Simulation summary

LaB4C2 (P4/mmm) was studied in DFT-LDA, where its a-axis lattice constant equals 4.145 Å and its c-axis length equals 3.712 Å.
A neutral La interstitial in hexagonal La2O3 (P-3m1) (30-atom cell) was studied in HSE06 hybrid DFT, where its calculated largest energy gap near the Fermi level equals 4.142 eV and its calculated energy separation between the highest filled and lowest empty states equals 0.000 eV. Experiment gives undoped La2O3 (P-3m1) a band gap of 6.0 eV (approximate).
Within PET-OMat-S (machine-learned potential), a neutral Al vacancy in ordered AlAs$_{0.25}$P$_{0.75}$ (#215) (relative to the pure elements, supercell of 32 atoms) is found to have an E$_{form}$ of 4.9 eV.
A sheet of ScSbSeTe2 was studied in rSCAN (remark: doubtful), where its electron affinity χ equals 5.1 eV.
Within DFT-LDA, a two-dimensional structure of FeCl$_2$ (#166) (number of layers: 4) is found to have a DOS within ~0.2 eV of E$_F$ of 0.805 states/eV per atom, a spin polarisation in the vicinity of the Fermi level of -100 % and a maximum site-projected spin moment of 3.607 μB.
Y$_3$AlO$_6$ (#36) was studied in r2SCAN meta-GGA, where its volume per atom equals 13 Å³/atom.
GaAlNP (#156) was studied in r²SCAN+D3(BJ), where its calculated bandgap energy equals 0.0 eV.
Ge$_3$C (#156) was studied in PET-MAD-S 1.6 (machine-learned potential), where its volume per atom equals 17 Å³/atom.
Within GGA-PBEsol, Ge9Si (R3m) is found to have a calculated largest energy gap near the Fermi level of 0.294 eV and a calculated energy separation between the highest filled and lowest empty states of 0.294 eV.
The (100) surface of MnP-type PtGe (Pnma) (11.7 Å film) was studied in GGA-PBE, where its surface energy γ equals 1.3 J m⁻².
The (110) facet of TiNiSi (#216) (5.9 Å thick) was studied in r2SCAN meta-GGA, where its workfunction equals 4.2 eV.
Within PET-OMat-S (machine-learned potential), InGaSb2 (Cm) is found to have a ΔH$_f$ of 0.0 eV atom⁻¹.